First-principles data

AgAlSe$_{2}$ (silver aluminium diselenide) (No. 156), (11$\bar{2}$0) surface plane, 3.7-Å-thick slab / r2SCAN meta-GGA / calculated E$_{g}$^dir 2.843 eV; vs lab value: bulk AgAlSe2 (chalcopyrite, I-42d): band gap 2.55 eV
Ba2MnN4 (Fmmm) / r2SCAN meta-GGA / mass density 5.870 g/cc / avg. distance from Mn to its 6 NNs 1.977 Å